First-principles data

Q: What does RPBE on r2SCAN geometries give for glide by [001] on the (110) slip plane of cubic NiAl [#221] (2% biaxial compressive strain in the plane) (remark: not checked against measurements)?
A: The unstable stacking fault energy (relaxed only along the normal) is 1132 mJ/m².

Task: estimate the PBE0-D3(BJ)//ωB97X-D3(BJ) result for the gas-phase dissociation Ta(CH2Ph)Cl4 → TaCl4 + CH2Ph (remark: not checked against measurements).
Answer: bond dissociation energy at 0 K 1.99 eV

Task: estimate the LAK on r2SCAN geometries result for an O atom (bonded to 1 Ga and 3 Zn at 1.88 to 2.13 Å) in a-InGaZnO4 model prepared by cooling at 3 K/ps (melt-quench model no. 1, without defects) (remark: such values missed their lab check; a learned potential made the glass).
Answer: quadrupole coupling C_Q of ¹⁷O 2.33 MHz

Q: What does RPBE give for the (10-12)[1-210] symmetric tilt grain boundary in hcp Ru (pulled along its normal at 0 K with the lateral lattice held, 32-site bicrystal 2.7 Å across at its narrowest with boundaries 13 Å apart) (remark: not checked against measurements; too small to tell from the scatter between runs)?
A: The change in the ideal tensile strength from the perfect crystal's (that being pulled the same way in its smallest cell) is -6.0 %.

Q: What does transition-state theory on r2SCAN+rVV10 give for the reaction Si (adatom) + Al (top layer) → Si (top layer) + Al (adatom) (an adatom's exchange into the top layer) on clean (10-10) surface of AlN (surface cell area 1.23 nm²) (remark: not checked against measurements)?
A: The log10 of the rate constant of crossing the barrier in s⁻¹ (1100 °C) is 6.8, the log10 of the rate constant of crossing the barrier in s⁻¹ (1350 °C) is 7.7 and the log10 of the rate constant of crossing the barrier in s⁻¹ (1600 °C) is 8.3.

Task: estimate the DFT (LDA) result for Pca2₁ ZrO2 with 12.5% Cr on cation sites, compensated by vacancies on 3.12% of O sites (zero stress, one Zr28Cr4O62 special quasirandom structure (SQS)) (remark: not checked against measurements).
Answer: Hill bulk modulus 217 GPa and Hill shear modulus 89 GPa

Q: What does r2SCAN on r2SCAN+rVV10 geometries give for a surface Cu atom (bonded to H and 9 Cu, and to Si of the adsorbate; 0.1 Å above the adsorbate-free surface's top heavy atom; one of 2 alike) beside intact adsorbed SiH2Cl2 on adsorbate-free Cu(111) (adsorbed at a surface density of 1.14 × 10¹⁴ per cm²)?
A: The Bader charge of Cu (ground state) is -0.03 e and the Bader charge of Cu (with the core hole, counting its charge) is 0.49 e.

Q: What does DFT-r2SCAN give for Ti_Si at a 90° Si-core Shockley partial on the (0001) basal plane of hexagonal SiC [#186] (4H polytype, Burgers vector 1/3⟨1-100⟩, line along ⟨11-20⟩, glide plane (0001), core structure: glide set, with the double-period reconstruction, one defect per 12.3 Å of line)?
A: The distance from Ti to its nearest atom (at the core, charge 0) is 2.04 Å, the Löwdin charge of Ti (at the core, charge 0) is 1.20 e, the distance of its best site from the core's centre (charge 0) is 2.0 Å and the excess Voronoi volume of its best site in the clean core (charge 0) is 8.1 %.

Q: What does HSE06 ΔSCF on r2SCAN+rVV10 geometries give for a Br atom (in Br3Hf; bonded to Hf; accepting an H bond from O; one of 3 alike) of the adsorbed product of the step O-H* + HfBr4 → O-HfBr3* + HBr on α-cristobalite SiO2(101) with 4.9 single silanols per nm² (coverage 0.61 per nm²) (remark: its lab check passed, but had no case like this; the product may have lower forms)?
A: The core-level Br 3d5/2 binding energy (from the vacuum level of the adsorbate-free surface, calibrated to one measured line) is 75.04 eV.

Q: What does rev-vdW-DF2 give for CH2OH(ads) → CHOH(ads) + H(ads) on Si-terminated CoSi2(111) (remark: not checked against measurements)?
A: The reaction energy (each species adsorbed separately) is 0.07 eV.

Task: estimate the ωB97M-V//ωB97X-D3(BJ) result for the gas-phase dissociative electron attachment e⁻ + Pd(allyl)(OH) → Pd(OH) + allyl⁻ (remark: not checked against measurements; unsure, as CCSD(T) disagrees).
Answer: thermochemical threshold energy at 0 K 2.02 eV

Task: estimate the harmonic transition-state theory on r2SCAN+rVV10//rev-vdW-DF2 result for the reaction Sc(CH3CH(CH2)CH3)Cp2* → Sc(CH3C(CH2)CH3)Cp2* + H* on Al/Sc-terminated Al3Sc(111) (remark: the same calculation in rev-vdW-DF2 missed its lab check on barriers).
Answer: log10 of the backward rate constant in s⁻¹ (300 °C, per site at unit coverages) 8.4

Q: What does LAK on r2SCAN geometries give for a Ga atom (neighbours O at 1.84, 1.84 and 1.88 Å; nearest metal Zn at 2.80 Å; 4.36 Å from the defect) with the most spin in its sphere at an O vacancy holding one H (charge 0; as H on metal; the missing O was bonded to 1 Ga and 3 Zn; nearest metals Zn at 1.7 Å, Zn at 2.0 Å, Ga at 2.2 Å, Zn at 2.3 Å and Ga at 3.3 Å) in amorphous GaZnO_x (Ga/Zn = 1/1) (remark: not checked against measurements; a learned potential made the glass; the isotropic part lacks core polarization; this form is never the stable one in HSE06)?
A: The isotropic ⁶⁹Ga hyperfine coupling is 2159 MHz, the principal ⁶⁹Ga hyperfine value (smallest in size) is 2076 MHz, the principal ⁶⁹Ga hyperfine value (middle in size) is 2079 MHz and the principal ⁶⁹Ga hyperfine value (largest in size) is 2321 MHz.

Task: estimate the r2SCAN (VASP) result for substitutional Ge on the P site at the (111) intrinsic stacking fault in cubic GaP [#216] (q = -1, with respect to the same defect in the bulk on the polar fault's low-energy side) (remark: not checked against measurements; uncertain by about 0.005 eV from the potential step across the fault).
Answer: site energy (0.4 Å from the fault's middle towards the anion face, in hexagonal stacking) -0.001 eV, site energy (2.8 Å from the fault's middle towards the cation face, in hexagonal stacking) -0.006 eV, site energy (3.6 Å from the fault's middle towards the anion face, in cubic stacking) 0.004 eV, site energy (5.9 Å from the fault's middle towards the cation face, in cubic stacking) -0.001 eV and site energy (9.9 Å from the fault's middle towards the anion face, in cubic stacking) 0.003 eV

Task: estimate the r2SCAN-D4/SMD//B3LYP-D4 result for the aqueous oxidation of the Si-Si bond of SiH(SiH3)2-SiH3 (a cluster model of silicon) by H2O2 with NH3 (3 further explicit waters, etchant at 1 mol/L, its parts already together, multistep oxidation) (remark: this method missed its lab check; the change with temperature is unreliable).
Answer: log10 of the Eyring rate per bond in s⁻¹ (80 °C, 1 mol/L of preassociated etchant) 3.7

Task: estimate the r2SCAN-D4/SMD//B3LYP-D4 result for neutral Si–N hydrolysis of SiF3-N(SiH3)2 (Si3N4 cluster model) in water (pure water, 3 explicit water molecules added, via the associative pathway) (remark: this method missed its lab check; the change with temperature is unreliable; ωB97M-V's Si-N barriers are far below those from measured etch rates).
Answer: log10 of the Eyring rate per bond in s⁻¹ (80 °C, in pure water) 6.9 and log10 of the Eyring rate per bond in s⁻¹ (160 °C, in pure water) 6.9

Q: What does r2SCAN+rVV10 give for initially bare GaAs(110), after adsorbing 17.7 Cl per nm² (1.35 nm² cell) (remark: a rebuilt layer, which a real surface needn't reach; this method missed its lab check on level shifts)?
A: The highest occupied level of the slab (relative to vacuum) is -6.51 eV and the lowest unoccupied level of the slab (relative to vacuum) is -5.51 eV.

Q: What does r2SCAN+rVV10 give for N2O over Mo(110) half covered by a (2×1) O adlayer in threefold hollows (coverage 0.89 × 10¹⁴ cm⁻², molecular state) (remark: not checked against measurements; at best metastable, as a reacted form is lower in r2SCAN+rVV10)?
A: The adsorption energy (negative if bound) is -1.10 eV.

Task: estimate the RPBE on rescaled r2SCAN geometries result for the interstitial-substitutional H-O pair, with O replacing Ir and displaced from the ideal lattice site, in cubic Ir [#225] (supercell of 108 sites, d(H–O) = 4.22 Å, no host neighbors in common, CN(H–Ir) = 6, CN(O–Ir) = 3) (remark: not checked against measurements; may include binding to the vacancy beside O).
Answer: binding energy (positive if they attract) 0.082 eV

Q: What does r2SCAN+rVV10 give for pseudomorphic Au on Pd(111) (1 monolayer) (remark: the program warned about an electronic state; the slab's magnetism may be an artefact)?
A: The work function is 5.29 eV, the shortest distance from the first layer to substrate Pd is 2.87 Å, the Bader charge per atom of the first layer is -0.04 e, the magnitude of the top layer's Hirshfeld spin moment per atom is 0.00 μB and the top layer's d-band centre relative to the Fermi level is -3.74 eV.

Q: What does ωB97M-V/SMD//B3LYP-D4 with 12 explicit outer waters plus a DLPNO-CCSD(T) correction found without them give for the aqueous equilibrium [ZrF(OH)3(H2O)2] + HF ⇌ [ZrF2(OH)2(H2O)2] + H2O (remark: not checked against measurements, and ωB97M-V/SMD's mean absolute error on binding constants is 1.8 log units)?
A: The log10 of the equilibrium constant at 25 °C is 8.9.

Q: What does DFT-r2SCAN give for a Zn atom (bonded to 4 O; 1.94 Å from the defect) at an O vacancy (charge +2; the missing O was bonded to 2 In, 1 Ga and 1 Zn; nearest metals Zn at 1.9 Å, In at 2.3 Å, In at 2.5 Å, Ga at 2.5 Å and Ga at 3.6 Å) in a-InGaZnO (In:Ga:Zn = 10:1:1) (remark: such values missed their lab check; a learned potential made the glass)?
A: The quadrupole coupling C_Q of ⁶⁷Zn is 26.2 MHz and the field-gradient asymmetry η is 0.18.

Task: estimate the r2SCAN+rVV10//rev-vdW-DF2 result for the AlH2F/W(110) adsorption system (remark: the same calculation in rev-vdW-DF2 missed its lab check; some starts fell apart, so it may be short-lived).
Answer: adsorption energy (negative if bound) -3.80 eV and formation energy (against Al(s), HF(g) and H2(g)) -4.12 eV

Task: estimate the LAK on r2SCAN geometries result for an In atom (bonded to 5 O; 3.98 Å from the defect) at an O vacancy holding one H (charge -1; as H on metal; the missing O was bonded to 3 In and 1 Ga; nearest metals Ga at 1.7 Å, In at 1.8 Å, In at 2.5 Å, Ga at 3.6 Å and Ga at 3.7 Å) in amorphous InGaO_x (In/Ga = 1/1) (remark: such values missed their lab check, which had only other elements; a learned potential made the glass; metals trap two of the electrons, and in HSE06 such forms are almost never as stable as charge +1).
Answer: quadrupole coupling C_Q of ¹¹⁵In -373 MHz

Q: What does transition-state theory on ωB97M(2)//PBE0-D3(BJ) give for the gas-phase reaction BCl2(StBu) → BCl2(SH) + Me2C=CH2 (remark: not checked against measurements)?
A: The log10 of the high-pressure rate constant in s⁻¹ (200 °C) is -10.5, the log10 of the high-pressure rate constant in s⁻¹ (300 °C) is -6.1 and the log10 of the high-pressure rate constant in s⁻¹ (400 °C) is -3.1.

Task: estimate the ωB97M(2)//PBE0-D3(BJ) result for the gas-phase reaction GaH2Ph → GaH + C6H6 (remark: not checked against measurements).
Answer: activation enthalpy at 298 K (one step) 275.7 kJ/mol

Task: estimate the DFT-PBEsol result for MoSi2 [I4/mmm] (C11b structure, in compression along [110], other stresses relaxed).
Answer: true compressive stress (at 12% compressive strain) 69.7 GPa and true compressive stress (at 14% compressive strain) 80.9 GPa

Q: What does transition-state theory on r2SCAN+rVV10 give for tricarbonyl(trimethylenemethane)ruthenium adsorbed on a full inhibitor layer of acetylacetone (enol) (bound by Hacac → C5H7O2* + ½ H2; 2.7 per nm²), less one molecule per cell, on clean cobalt (0001) surface (at a gas pressure of 10 Pa, in a 1.47 nm² simulation cell) (remark: not checked against measurements; the inhibitors move aside, over an unknown barrier; with estimated vibrations)?
A: The log10 of the equilibrium fractional coverage by the intact molecule, ignoring reactions (250 °C) is 0.0.

Q: What does DFT-HSE06 give for oxygen vacancy near the a-HfO2/a-In3GaZn2O8 interface (at a depth of 2.5 Å in amorphous In3GaZn2O8 from interface 1, with 3 In and 1 Zn nearest neighbors) (remark: one site in one model; one charge is only metastable; the glass itself may hold the carrier; a lower structure may be missing; this method missed its lab check)?
A: The transition level above valence band of amorphous HfO2 (+2/0) is 2.59 eV and the transition level below conduction band of amorphous HfO2 (+2/0) is 2.96 eV.

Q: What does DFT-r2SCAN give for an O atom (bonded to 2 Ga and 1 Zn; to 2 Ga and 2 Zn without the defect; 2.68 Å from the defect) at an O vacancy (charge +2; the missing O was bonded to 1 In, 1 Ga and 1 Zn; nearest metals Ga at 2.3 Å, Zn at 2.4 Å, In at 2.5 Å, Ga at 2.7 Å and Zn at 3.2 Å) in a-InGaZnO (In:Ga:Zn = 1:3:6) (remark: such values missed their lab check; a learned potential made the glass)?
A: The quadrupole coupling C_Q of ¹⁷O is 5.27 MHz and the field-gradient asymmetry η is 0.77.

Q: What does binary-encounter-Bethe (BEB) theory on Hartree-Fock orbitals with an ωB97M-V threshold give for gaseous Cr(acac)2 (name: bis(acetylacetonato)chromium) (remark: not checked against measurements; Hartree-Fock's electronic state may differ from DFT's)?
A: The peak total electron-impact ionization cross section is 30.5 Å² and the electron energy at the peak of the ionization cross section is 85 eV.

Task: estimate the LDA on r2SCAN+rVV10 geometries result for a metal-ferroelectric-metal stack of (001)-oriented P4mm BaTiO3 and Ir(001) electrodes at zero bias (16 cation planes thick, ending in TiO2 below and BaO above, fcc Ir strained to fit the film, abrupt single-domain model, at the top electrode) (remark: the same calculation in r2SCAN+rVV10 missed its lab check; a band edge may be pinned at the Fermi level; carriers spilled into the film in r2SCAN+rVV10, so barriers and fields reflect a pinned band edge, not the interface; includes any change in the interface's bonding).
Answer: change in the electron barrier on polarization switching (pointing away from the electrode minus toward it) -0.77 eV